r²SCAN gives monoclinic B4 C4 Lu6 O22 (P2_1/c, monoclinic) (gap: HSE06, wavelength: 420, thickness: 500) a calculated Kane energy at the minimum direct band gap of 0.06 eV.
r²SCAN+rVV10 gives rhombohedral In1 S3 Y1 (R-3, rhombohedral) a mass density of 4.23 g/cm³, a signed distance to the hull of all other phases (positive above) of 51 meV per atom and an E_coh per atom of 4.80 eV per atom.